Task: estimate the B2GP-PLYP-D3(BJ)//ωB97X-D3(BJ) result for the gas-phase dissociative ionization e⁻ + GeOBr2 → GeBr2⁺ + O + 2 e⁻ (remark: not checked against measurements).
Answer: minimum energy thermochemically required for the reaction at 0 K 13.01 eV

Q: What does ωB97M-V//ωB97X-D3(BJ) give for the gas-phase dissociative electron attachment e⁻ + CrO → Cr⁻ + O (remark: not checked against measurements)?
A: The minimum energy thermochemically required for the reaction at 0 K is 3.65 eV.

Q: What does B2GP-PLYP-D3(BJ)//ωB97X-D3(BJ) give for the gas-phase ion-pair formation e⁻ + SiMe3(NC4H8) → SiMe3⁻ + NC4H8⁺ (rearranged) + e⁻ (ligand: pyrrolidino) (remark: not checked against measurements)?
A: The minimum energy thermochemically required for the reaction at 0 K is 8.45 eV.

Task: estimate the ωB97M-V//ωB97X-D3(BJ) result for loss of neutral CF₃ on electron ionization of gas-phase Sb(CF₃) to leave Sb⁺ and 2 free electrons (remark: not checked against measurements; an atom's spin-orbit lowering may be too small).
Answer: minimum energy thermochemically required for the reaction at 0 K 10.71 eV

Task: estimate the B2GP-PLYP-D3(BJ)//ωB97X-D3(BJ) result for gas-phase dissociative attachment (e + PtBr(CO) → CO + PtBr⁻) (remark: not checked against measurements; includes a large, rough spin-orbit shift).
Answer: minimum energy thermochemically required for the reaction at 0 K 0.32 eV

Q: What does B2GP-PLYP-D3(BJ)//ωB97X-D3(BJ) give for the gas-phase dissociative electron attachment e⁻ + GeMe3(SiMe3) → GeMe2(SiMe3)⁻ + CH3 (remark: not checked against measurements)?
A: The minimum energy thermochemically required for the reaction at 0 K is 1.93 eV.

Task: estimate the ωB97M-V//ωB97X-D3(BJ) result for the electron-induced dipolar dissociation of gaseous ScCl₂Br into Cl⁻ and ScClBr⁺ (remark: not checked against measurements).
Answer: minimum energy thermochemically required for the reaction at 0 K 8.65 eV

Task: estimate the r²SCAN-D4//ωB97X-D3(BJ) result for the gas-phase dissociative ionization e⁻ + SiEtCl3 → SiEtCl2⁺ + Cl + 2 e⁻ (remark: not checked against measurements).
Answer: minimum energy thermochemically required for the reaction at 0 K 11.92 eV

Task: estimate the r²SCAN-D4//ωB97X-D3(BJ) result for the gas-phase dissociative ionization e⁻ + MoO2Cl(OMe) → MoO2(OMe)⁺ + Cl + 2 e⁻ (remark: not checked against measurements).
Answer: minimum energy thermochemically required for the reaction at 0 K 12.93 eV

Task: estimate the ωB97M-V//ωB97X-D3(BJ) result for the gas-phase dissociative ionization e⁻ + NEtMe → C2H5 + NMe⁺ (rearranged) + 2 e⁻ (parent molecule: ethylmethylaminyl radical) (remark: not checked against measurements).
Answer: minimum energy thermochemically required for the reaction at 0 K 10.66 eV

Q: What does ωB97M-V//ωB97X-D3(BJ) give for the gas-phase dissociative electron attachment e⁻ + SiMe3(SH) → SiMe2(SH)⁻ + CH3 (remark: not checked against measurements)?
A: The minimum energy thermochemically required for the reaction at 0 K is 2.47 eV.

Task: estimate the CCSD(T)//ωB97X-D3(BJ) result for the gas-phase dissociative ionization e⁻ + PCl4 → PCl3 + Cl⁺ + 2 e⁻ (remark: not checked against measurements).
Answer: minimum energy thermochemically required for the reaction at 0 K 13.73 eV

Task: estimate the ωB97M-V//ωB97X-D3(BJ) result for the gas-phase ion-pair formation e⁻ + GeMe3(CF3) → GeMe3⁺ + CF3⁻ + e⁻ (remark: not checked against measurements).
Answer: minimum energy thermochemically required for the reaction at 0 K 8.01 eV

Q: What does PBE0-D3(BJ)//ωB97X-D3(BJ) give for the gas-phase ion-pair formation e⁻ + Cu(dmap) → Cu⁻ + dmap⁺ (rearranged) + e⁻ (dmap: 1-dimethylamino-2-propoxo) (remark: not checked against measurements)?
A: The minimum energy thermochemically required for the reaction at 0 K is 6.65 eV.

Q: What does ωB97M-V//ωB97X-D3(BJ) give for the gas-phase ion-pair formation e⁻ + SiMe3(OAc) → SiMe3⁺ + OAc⁻ + e⁻ (remark: not checked against measurements)?
A: The minimum energy thermochemically required for the reaction at 0 K is 8.23 eV.

Q: What does ωB97M-V//ωB97X-D3(BJ) give for e + AsOI → I + AsO+ + 2e (dissociative ionization, gas phase) (remark: not checked against measurements)?
A: The minimum energy thermochemically required for the reaction at 0 K is 10.38 eV.

Q: What does B2GP-PLYP-D3(BJ)//ωB97X-D3(BJ) give for the gas-phase ion-pair formation e⁻ + TaF5(py) → TaF4(py)⁺ + F⁻ + e⁻ (py: pyridine) (remark: not checked against measurements)?
A: The minimum energy thermochemically required for the reaction at 0 K is 8.94 eV.

Q: What does B2GP-PLYP-D3(BJ)//ωB97X-D3(BJ) give for ion-pair production in the gas phase (e + Ge(SiH₃)₄ → SiH₃⁺ + Ge(SiH₃)₃⁻ + e) (remark: not checked against measurements)?
A: The minimum energy thermochemically required for the reaction at 0 K is 8.57 eV.

Q: What does PBE0-D3(BJ)//ωB97X-D3(BJ) give for the gas-phase ion-pair formation e⁻ + BMe2(NCO) → BMe(NCO)⁺ + CH3⁻ + e⁻ (remark: not checked against measurements)?
A: The minimum energy thermochemically required for the reaction at 0 K is 10.64 eV.

Q: What does PBE0-D3(BJ)//ωB97X-D3(BJ) give for the gas-phase dissociative ionization e⁻ + PCl5 → PCl4 + Cl⁺ + 2 e⁻ (remark: not checked against measurements)?
A: The minimum energy thermochemically required for the reaction at 0 K is 15.26 eV.

Task: estimate the ωB97M-V//ωB97X-D3(BJ) result for the gas-phase ion-pair process e⁻ + SiH₂(OH) → SiH₂⁺ + OH⁻ + e⁻ (remark: not checked against measurements).
Answer: minimum energy thermochemically required for the reaction at 0 K 11.46 eV

Task: estimate the B2GP-PLYP-D3(BJ)//ωB97X-D3(BJ) result for the gas-phase dissociative ionization e⁻ + WO2(OMe)2 → WO2(OMe)⁺ + OCH3 + 2 e⁻ (remark: not checked against measurements).
Answer: minimum energy thermochemically required for the reaction at 0 K 13.24 eV

Task: estimate the ωB97M-V//ωB97X-D3(BJ) result for the reaction SCl₂(g) + e⁻ → SCl⁻(g) + Cl(g) (remark: not checked against measurements).
Answer: minimum energy thermochemically required for the reaction at 0 K 0.15 eV

Q: What does r²SCAN-D4//ωB97X-D3(BJ) give for the gas-phase EI fragmentation pathway SiClI₃ + e⁻ → SiI₃ + Cl⁺ + 2e⁻ (remark: not checked against measurements)?
A: The minimum energy thermochemically required for the reaction at 0 K is 17.17 eV.

Task: estimate the r²SCAN-D4//ωB97X-D3(BJ) result for the gas-phase dissociative ionization e⁻ + PhCOOH → Ph⁺ + HOCO + 2 e⁻ (parent molecule: benzoic acid).
Answer: minimum energy thermochemically required for the reaction at 0 K 12.59 eV

Q: What does ωB97M-V//ωB97X-D3(BJ) give for gas-phase dissociative attachment (e + Ni(OAc)₂ → OAc + Ni(OAc)⁻) (remark: not checked against measurements; a ground state's spin is unsure)?
A: The minimum energy thermochemically required for the reaction at 0 K is 3.52 eV.

Q: What does PBE0-D3(BJ)//ωB97X-D3(BJ) give for the gas-phase dissociative ionization e⁻ + GeHMe3 → GeHMe2 + CH3⁺ + 2 e⁻ (remark: not checked against measurements)?
A: The minimum energy thermochemically required for the reaction at 0 K is 13.30 eV.

Task: estimate the ωB97M-V//ωB97X-D3(BJ) result for the gas-phase dissociative ionization e⁻ + PdO(OH) → Pd(OH)⁺ + O + 2 e⁻ (remark: not checked against measurements; unsure, as CCSD(T) disagrees).
Answer: minimum energy thermochemically required for the reaction at 0 K 11.45 eV

Task: estimate the B2GP-PLYP-D3(BJ)//ωB97X-D3(BJ) result for the gas-phase dissociative electron attachment e⁻ + Hf(NMe2)3(NEtMe) → Hf(NMe2)3 + NEtMe⁻ (remark: not checked against measurements).
Answer: minimum energy thermochemically required for the reaction at 0 K 3.64 eV

Task: estimate the r²SCAN-D4//ωB97X-D3(BJ) result for the gas-phase dissociative ionization e⁻ + BiMe2 → BiMe⁺ + CH3 + 2 e⁻ (remark: not checked against measurements).
Answer: minimum energy thermochemically required for the reaction at 0 K 9.21 eV

Q: What does B2GP-PLYP-D3(BJ)//ωB97X-D3(BJ) give for the gas-phase dissociative ionization e⁻ + Ru(allyl)Br(CO)2 → Ru(allyl)(CO)2⁺ + Br + 2 e⁻ (remark: not checked against measurements)?
A: The minimum energy thermochemically required for the reaction at 0 K is 9.95 eV.

Q: What does r²SCAN-D4//ωB97X-D3(BJ) give for the gas-phase dissociative ionization e⁻ + SeH(NMe2) → Se(NMe2) + H⁺ + 2 e⁻ (remark: not checked against measurements)?
A: The minimum energy thermochemically required for the reaction at 0 K is 16.22 eV.